Calculated properties

α-cesium lead bromide, [110]–[001] shear strain: +5.4% by PBE+D3 => strain-induced change in total energy 2.566 meV atom⁻¹, shearing stress (τ) 0.365 GPa
InAlO3 in R3, No. 146, ε_biax = -1.5% in the (0001) plane, all other strains zero by PBEsol (remark: doubtful) => strain-induced change in total energy 7.614 meV atom⁻¹
Ta2O5 in Cmmm, +1.5% shear strain between [010] and [100] by LDA => strain-induced change in total energy 0.107 meV atom⁻¹, shearing stress (τ) 0.166 GPa
Sn5SiGe6 in P3m1, No. 156, ε_biax = -3% in the (11-20) plane, all other strains zero by GFN1-xTB (tight binding) => strain-induced change in total energy 23.34 meV atom⁻¹, average in-plane stress (tensile positive) -4.873 GPa
L12 PtAu3 in Pm-3m, No. 221, ε_[111] = -1%, uniaxial by MACE-MPA-0 (machine-learned potential) => strain-induced change in total energy 0.664 meV atom⁻¹, uniaxial normal stress (compression negative) -1.214 GPa
Ti4Si3Ge in P2/m, +2.4% biaxial strain in the (001) plane by PET-OMat-S (machine-learned potential) => strain-induced change in total energy 7.653 meV atom⁻¹, average in-plane stress (tensile positive) 3.244 GPa
Ga2AlP3 in Imm2, No. 44, [001]–[100] shear strain: +6.75% by PET-OMAD-S (machine-learned potential) => strain-induced change in total energy 16.56 meV atom⁻¹, shearing stress (τ) 3.877 GPa
ordered Mg0.75Zn0.25Te in Cmmm, No. 65, +3% strain along the [001] axis, no transverse cell relaxation by r2SCAN => strain-induced change in total energy 5.845 meV atom⁻¹, uniaxial normal stress (compression negative) 2.353 GPa
titanium dioxide in Fd-3m, No. 227, ε_biax = -2.25% in the (110) plane, all other strains zero by PET-OMAD-S (machine-learned potential) => strain-induced change in total energy 15.68 meV atom⁻¹, average in-plane stress (tensile positive) -4.824 GPa
Sr2HfSnO6 in I4/m, No. 87, ε_[110] = -1%, uniaxial by r2SCAN => strain-induced change in total energy 1.103 meV atom⁻¹, uniaxial normal stress (compression negative) -2.644 GPa
AlTaO4 in Cmc21, +0.75% biaxial strain in the (001) plane by MACE-MPA-0 (machine-learned potential) => strain-induced change in total energy 1.224 meV atom⁻¹, average in-plane stress (tensile positive) 2.137 GPa
Sb2OS2, sheet, +1.2% uniaxial strain in its plane, at right angles to a shortest lattice vector by MACE-MPA-0 (machine-learned potential) => strain-induced change in total energy 0.418 meV atom⁻¹, σ2D (uniaxial, tensile positive) 0.261 N/m
Mg5Zn2O7 in C2/m, No. 12, ε_[010] = +1.5%, uniaxial by MACE-MPA-0+D3(BJ) (machine-learned potential) => strain-induced change in total energy 1.384 meV atom⁻¹, uniaxial normal stress (compression negative) 3.043 GPa
ScInO3 in P63/mmc, No. 194, -1.5% equibiaxial strain in (10-10) by CHGNet 0.3.0 (machine-learned potential) => strain-induced change in total energy 3.257 meV atom⁻¹, average in-plane stress (tensile positive) -2.652 GPa
InGaNAs in R3m, No. 160, [0001]–[1-100] shear strain: +4.5% by MACE-MPA-0 (machine-learned potential) => strain-induced change in total energy 2.678 meV atom⁻¹, shearing stress (τ) 0.978 GPa
rhombohedral antimony triiodide in R-3, No. 148, +0.5% equibiaxial strain in (0001) by PET-OMat-S+D3(BJ) (machine-learned potential) => strain-induced change in total energy 0.197 meV atom⁻¹, average in-plane stress (tensile positive) 0.144 GPa
Ba2AlTaO6 in P4/mmm, -2% biaxial strain in the (100) plane by PBEsol => strain-induced change in total energy 12.01 meV atom⁻¹, average in-plane stress (tensile positive) -7.519 GPa
lead metasilicate in Pm-3m, No. 221, [001]–[110] shear strain: +4.5% by MACE-MPA-0 (machine-learned potential) => strain-induced change in total energy 11.45 meV atom⁻¹, shearing stress (τ) 7.673 GPa
GdRu2Ge2 in I4/mmm, No. 139, ε_biax = +1% in the (001) plane, all other strains zero by SevenNet-0 (machine-learned potential) => strain-induced change in total energy 3.193 meV atom⁻¹, average in-plane stress (tensile positive) 2.743 GPa
TaNb4N5 in P-6m2, +2% uniaxial strain along [11-20] by PET-OMat-S (machine-learned potential) => strain-induced change in total energy 6.759 meV atom⁻¹, uniaxial normal stress (compression negative) 9.641 GPa
Ag3LiS2 in Ibam, No. 72, ε_[100] = +1.5%, uniaxial by CHGNet 0.3.0 (machine-learned potential) (remark: doubtful: it relaxed to a cell whose proportions differ from the given one's by over 8%) => strain-induced change in total energy 0.049 meV atom⁻¹, uniaxial normal stress (compression negative) 0.056 GPa
GeSi2N4 in Pm, No. 6, ε_[100] = +1%, uniaxial by PBE => strain-induced change in total energy 0.908 meV atom⁻¹, uniaxial normal stress (compression negative) 2.692 GPa
PbSn2SSe2 in P-3m1, No. 164, -2.4% equibiaxial strain in (11-20) by PBEsol => strain-induced change in total energy 10.87 meV atom⁻¹, average in-plane stress (tensile positive) -2.787 GPa
ordered Si0.5Ge0.25Sn0.25 in P3m1, No. 156, +2% equibiaxial strain in (0001) by SevenNet-0 (machine-learned potential) => strain-induced change in total energy 6.276 meV atom⁻¹, average in-plane stress (tensile positive) 1.974 GPa
zinc-blende ZnTe, +1% equibiaxial strain in (001) by r²SCAN+D3(BJ) => strain-induced change in total energy 1.217 meV atom⁻¹, average in-plane stress (tensile positive) 0.665 GPa
trigonal potassium hexafluorogermanate, +1.5% strain along the [0001] axis, no transverse cell relaxation by PBEsol => strain-induced change in total energy -0.033 meV atom⁻¹, uniaxial normal stress (compression negative) 0.646 GPa
SiGe5N8 in Pm, +3% biaxial strain in the (001) plane, other dimensions held by PET-OMAD-S (machine-learned potential) => strain-induced change in total energy 29.01 meV atom⁻¹, average in-plane stress (tensile positive) 12.07 GPa
TaW2 in Fmmm, +1.2% uniaxial strain along [001] by EAM (force field) => strain-induced change in total energy 2.379 meV atom⁻¹, uniaxial normal stress (compression negative) 3.877 GPa
Bi4PO4I in C2/m, No. 12, +0.75% equibiaxial strain in (001) by SevenNet-l3i5 (machine-learned potential) => strain-induced change in total energy 0.757 meV atom⁻¹, average in-plane stress (tensile positive) 0.787 GPa
rock-salt indium nitride in Fm-3m, No. 225, +2.4% equibiaxial strain in (001) by MACE-MPA-0 (machine-learned potential) => strain-induced change in total energy 11.99 meV atom⁻¹, average in-plane stress (tensile positive) 5.828 GPa
TaW3 in Pm-3n, No. 223, +1% equibiaxial strain in (110) by EAM (force field) => strain-induced change in total energy 4.843 meV atom⁻¹, average in-plane stress (tensile positive) 4.609 GPa
ordered Al0.5Ga0.5N in P4/mmm, No. 123, +1% strain along the [110] axis, no transverse cell relaxation by PBEsol => strain-induced change in total energy 0.989 meV atom⁻¹, uniaxial normal stress (compression negative) 3.732 GPa